formula & system & theory & mean bond length ⟨r⟩ of the stretching bonds [Å] \\
\hline
α-cristobalite SiO$_{2}$(101) slab bearing 4.9 single silanols (≡Si-OH) per square nanometer of surface & band of the O-H stretch of hydrogen-bonded OH bonded to Hf and Si (one mode per cell) at the reacting site before the step O-HfBr3* + H2S → O-HfBr2(SH)* + HBr (earlier: HfBr4 binds at O-H and loses Br as HBr), cell area 1.6 nm² & DFT-PBEsol & 0.999 \\